| formula | space group | theory | result |
|---|---|---|---|
| yttrium lead carbide (Y4Pb2C) | I4/mmm | r2SCAN meta-GGA | ΔH_f -0.77 eV/atom |
| Mg8Hg7GeO16 | C2/m | B3LYP | calculated band gap in the presence of spin-orbit coupling 1.33 eV; crystal density 7.26 g/cm³; formation energy with respect to competing phases 174 meV/atom |
| rubidium barium strontium oxide (RbBa23Sr8O32) | P4/mmm | r2SCAN meta-GGA | cell volume per atom 20.3 Å3/atom |
| indium gallium nitride (InGa5N6) | P3m1 | r2SCAN meta-GGA | ΔH_f -0.53 eV/atom |